{"compound": "B_C–H complex near the interface between SiO2 and the polar faces of 4H-SiC", "system": "3.8 Å deep in 4H-SiC, interface 1, Si-face (0001) 4H-SiC/SiO2", "method": "HSE06", "remark": "one site in one model; this method missed its lab check", "isotropic HFCC (29Si) of the atom with the largest spin population, charge state -1 [MHz]": -119.9}